First-principles data

monoclinic Ge$_{3}$S$_{8}$Sn (C2/m) by r2SCAN+D3(BJ)-ATM+SOC -> volume 20.8 Å^3/atom
trigonal HMgPRa (P3m1), -0.5% biaxial strain in the (0001) plane by r2SCAN+D3(BJ) -> volume 22.3 Å^3/atom
RuPt3 (P4/mmm) by DFT (r2SCAN) -> volume 14.9 Å^3/atom
monoclinic CdS$_{2}$Zn (Cm) by optB88-vdW -> volume 23.3 Å^3/atom